When MnGeTeO<sub>6</sub> (P-31c, No. 163) is calculated with r2SCAN+U, the mean combined spin moment of each Mn atom and the polarization it induces is 5 μB.
We ran r2SCAN+U on CaFeV(P<sub>2</sub>O<sub>7</sub>)<sub>2</sub> (P1, No. 1) (remark: Some of its fitted couplings may be false, so none of these values can be relied on) and found that its mean combined spin moment of each Fe atom and the polarization it induces is 5 μB and its mean combined spin moment of each V atom and the polarization it induces is 2 μB.
We ran r²SCAN on K<sub>2</sub>FeO<sub>3</sub> (C2/c, No. 15) and found that its mean combined spin moment of each Fe atom and the polarization it induces is 3.86 μB.
When Zr<sub>3</sub>MnRh<sub>2</sub> (P4/mmm, No. 123) is calculated with r²SCAN (remark: With all its spins parallel, the crystal lies 19 meV per spin above this order in r2SCAN, which is far more than in the model. So its spins don't follow the model, and none of these values can be relied on), the mean combined spin moment of each Mn atom and the polarization it induces is 2.36 μB.
When ZnMnCr<sub>2</sub>F<sub>8</sub> (C2/m, No. 12) is calculated with r2SCAN+U, the mean combined spin moment of each Mn atom and the polarization it induces is 5 μB and the mean combined spin moment of each Cr atom and the polarization it induces is 4 μB.
We ran r2SCAN+U on RbPbCrF<sub>6</sub> (P3, No. 143) and found that its mean combined spin moment of each Cr atom and the polarization it induces is 3 μB.
When FePd<sub>3</sub>O<sub>6</sub> (Cmmm, No. 65) is calculated with r2SCAN+U, the mean combined spin moment of each Fe atom and the polarization it induces is 4 μB.
When MnIn<sub>2</sub>Se<sub>3</sub>S (P1, No. 1) is calculated with r2SCAN+rVV10, the mean combined spin moment of each Mn atom and the polarization it induces is 5 μB.
We ran r²SCAN on RaCo<sub>2</sub>N<sub>2</sub> (I4/mcm, No. 140) (remark: With all its spins parallel, the crystal lies 4.7 meV per spin above this order in r2SCAN, which is far less than in the model. So its spins don't follow the model, and none of these values can be relied on) and found that its mean combined spin moment of each Co atom and the polarization it induces is 0.55 μB.
When Fe2O4Tm (No. 12) is calculated with r²SCAN, the mean combined spin moment of each Fe atom and the polarization it induces is 4.36 μB.
When Cu<sub>2</sub>CoO<sub>3</sub> (Pmmn, No. 59) is calculated with r²SCAN, the mean combined spin moment of each Cu atom and the polarization it induces is 0.69 μB and the mean combined spin moment of each Co atom and the polarization it induces is 2.92 μB.
We ran r2SCAN+U on NiThF6 (Fm-3m) and found that its mean combined spin moment of each Ni atom and the polarization it induces is 2 μB.
We ran r²SCAN on PtCrGeO<sub>6</sub> (P4<sub>2</sub>nm, No. 102) and found that its mean combined spin moment of each Cr atom and the polarization it induces is 2 μB.
We ran r²SCAN on Zr<sub>3</sub>Ti<sub>2</sub>Ir<sub>3</sub> (P6<sub>3</sub>/mcm, No. 193) and found that its mean combined spin moment of each Ti atom and the polarization it induces is 0.32 μB.
We ran r²SCAN on Ti<sub>3</sub>Te (Pm-3m, No. 221) (remark: With all its spins parallel, the crystal lies 4.4 meV per spin above this order in r2SCAN, which is far less than in the model. So its spins don't follow the model, and none of these values can be relied on) and found that its mean combined spin moment of each Ti atom and the polarization it induces is 0.56 μB.
When Fe(CO<sub>3</sub>)(O<sub>2</sub>) (P1, No. 1) is calculated with r2SCAN+U+rVV10, the mean combined spin moment of each Fe atom and the polarization it induces is 4 μB.
We ran r²SCAN on YCo<sub>3</sub>B<sub>2</sub> (P6/mmm, No. 191) and found that its mean combined spin moment of each Co atom and the polarization it induces is 0.42 μB.
When Fe<sub>2</sub>(C<sub>2</sub>O<sub>4</sub>)(HPO<sub>4</sub>)<sub>2</sub>·4H<sub>2</sub>O (P2<sub>1</sub>/c, No. 14) is calculated with r2SCAN+U+rVV10, the mean combined spin moment of each Fe atom and the polarization it induces is 5 μB.
When CaFeSbO<sub>5</sub> (C2/c, No. 15) is calculated with r2SCAN+U, the mean combined spin moment of each Fe atom and the polarization it induces is 5 μB.
We ran r²SCAN on double perovskite LiSm<sub>2</sub>IrO<sub>6</sub> and found that its mean combined spin moment of each Ir atom and the polarization it induces is 2 μB.
We ran r²SCAN on Y<sub>3</sub>Co<sub>2</sub>In<sub>3</sub> (C2/m, No. 12) and found that its mean combined spin moment of each Co atom and the polarization it induces is 1.22 μB.
When NaTiCl<sub>2</sub>F<sub>2</sub> (C2/c, No. 15) is calculated with r2SCAN+U, the mean combined spin moment of each Ti atom and the polarization it induces is 1 μB.
When Mg<sub>2</sub>MoO<sub>4</sub> (P4<sub>1</sub>22, No. 91) is calculated with r²SCAN, the mean combined spin moment of each Mo atom and the polarization it induces is 1.74 μB.
We ran r²SCAN on FeNb<sub>2</sub>Se<sub>4</sub> (C2/m, No. 12) (remark: With all its spins parallel, the crystal lies 68 meV per spin above this order in r2SCAN, which is far more than in the model. So its spins don't follow the model, and none of these values can be relied on) and found that its mean combined spin moment of each Fe atom and the polarization it induces is 3.76 μB.
When Li<sub>2</sub>MnP<sub>4</sub>O<sub>12</sub> (Pnma, No. 62) is calculated with r2SCAN+U, the mean combined spin moment of each Mn atom and the polarization it induces is 5 μB.
When Hg2Ru2O7 (Fd-3m) is calculated with r²SCAN, the mean combined spin moment of each Ru atom and the polarization it induces is 2.45 μB.
When Ca<sub>2</sub>CoIrO<sub>6</sub> (P2<sub>1</sub>/c, No. 14) is calculated with r²SCAN, the mean combined spin moment of each Co atom and the polarization it induces is 3.09 μB and the mean combined spin moment of each Ir atom and the polarization it induces is 2.51 μB.
When La<sub>3</sub>AlVS<sub>7</sub> (P6<sub>3</sub>, No. 173) is calculated with r²SCAN, the mean combined spin moment of each V atom and the polarization it induces is 2.84 μB.
When Sr2ZnRhO6 (R-3) is calculated with r²SCAN, the mean combined spin moment of each Rh atom and the polarization it induces is 2.89 μB.
We ran r²SCAN on FrFe2S3 (Cmcm) and found that its mean combined spin moment of each Fe atom and the polarization it induces is 3.72 μB.
We ran r2SCAN+U+rVV10 on Cs3KMn2Cl8 (P-3m1) and found that its mean combined spin moment of each Mn atom and the polarization it induces is 5 μB.
We ran r²SCAN on BiFeIrO<sub>6</sub> (P-31c, No. 163) and found that its mean combined spin moment of each Fe atom and the polarization it induces is 5.56 μB.